Simulation summary

Zn2GeSiP4 [I-4], Sn substituting for Si, 1 in 4; SCAN (remark: doubtful: it includes the strain energy of another functional's geometry); substitution energy: 0.92 eV
Ag1 Ti2 [I4/mmm, #139], Ga_Ti, substitution level 1/18; PET-OMAD-S (machine-learned potential); substitution energy: -0.47 eV
Ir2 Si1 [Pnma, #62], Au_Si, substitution level 1/8; MACE-MPA-0 (machine-learned potential); substitution energy: 3.74 eV
La2 Nb1 O8 Ta1 [P2, #3], Lu_La (site 1 of 2), substitution level 1/4; WC (remark: doubtful: it includes the strain energy of another functional's geometry); substitution energy: 0.29 eV
Ge1 Hf1 Ru2 [Fm-3m, #225], Pb_Ge, substitution level 1/8; GGA-PBEsol; substitution energy: 1.85 eV
Cd1 Cu2 Ge1 S4 [I-42m, #121], Si_Ge, substitution level 1/4; GGA-PBEsol; substitution energy: -0.85 eV
Au3 Cu1 [Pm-3m, #221], Re_Cu, substitution level 1/8; r2SCAN+D3(BJ)-ATM; substitution energy: 3.23 eV
Cu3 Sn1 [P63/mmc, #194], Ta_Sn, substitution level 1/6; r²SCAN (remark: doubtful); substitution energy: 1.33 eV